Simulation summary

[r²SCAN+rVV10] C₁₂H₁₀CuN₄O₄ in P2₁/c: conduction-band density-of-states effective mass = 20 m₀, effective density of states at the conduction band edge at 300 K = 2.3e+21 per cm³, energy separation to the next conduction band of the same spin = 0.00 eV, absolute energy difference between the majority- and minority-spin conduction band edges = 0.83 eV, hole effective mass = 11 m₀, hole density-of-states effective mass = 4.0 m₀
[DFT (r2SCAN)] CaNpTcO₆ in P3̄1c: conduction-band density-of-states effective mass = 12 m₀, effective density of states at the conduction band edge at 300 K = 9.8e+20 per cm³, energy separation to the next conduction band of the same spin = 0.00 eV, absolute energy difference between the majority- and minority-spin conduction band edges = 0.04 eV, hole effective mass = 2.5 m₀, hole density-of-states effective mass = 2.4 m₀
[DFT (r2SCAN)] barium orthotitanate (Ba₂TiO₄) in P2₁/c: conduction-band density-of-states effective mass = 1.2 m₀, effective density of states at the conduction band edge at 300 K = 3.3e+19 per cm³, CB1–CB2 separation = 0.02 eV, hole effective mass = 3.5 m₀, hole density-of-states effective mass = 3.5 m₀, 300 K effective density of valence-band states N_V = 1.7e+20 per cm³
[DFT (r2SCAN)] CsK₂ReO₄ in I4̄: conduction-band density-of-states effective mass = 14 m₀, effective density of states at the conduction band edge at 300 K = 1.2e+21 per cm³, CB1–CB2 separation = 0.05 eV, hole effective mass = 9.6 m₀, hole density-of-states effective mass = 12 m₀, 300 K effective density of valence-band states N_V = 1e+21 per cm³